With LDA, we obtain for neutral Li at an interstitial site (Li(i)) in Sc2InGaN4 [#47] (32-atom cell, chemical potentials of the pure elements) (remark: doubtful: it includes the strain energy of another functional's geometry) a defect formation enthalpy ΔHf of 1.16 eV.

With HSEsol, we obtain for SrCF(010) surface [#12] (6.1 Å thin film) an ionization energy of 5.23 eV.